First-principles data

Task: estimate the r²SCAN on HSE06 geometries result for Al-site Fe in wurtzite aluminum nitride (P63mc) (charge +1, spin 2, about C3v symmetry, nucleus: Al with 4 N at 1.89 to 1.90 Å, 4.36 Å from the atom with the most spin, mean of 3 alike) (remark: the isotropic part lacks core polarization).
Answer: isotropic ²⁷Al hyperfine coupling a 0.14 MHz and axial ²⁷Al hyperfine coupling b (A∥ = a + 2b) 0.25 MHz